a-InGaZnO<sub>4</sub> (cooling rate 3 K/ps), Ga atom (bonded to 4 O; 2.66 Å from the defect) at an O vacancy holding two H (charge 0; as two H on metals; the missing O was bonded to 1 In, 1 Ga and 1 Zn; nearest metals Zn at 2.1 Å, In at 2.1 Å, Zn at 2.7 Å, Ga at 3.0 Å and Ga at 3.1 Å) by HSE06 on r²SCAN geometries (remark: such values missed their lab check; a learned potential made the glass) => nuclear quadrupole coupling constant C_Q of ⁷¹Ga -19.9 MHz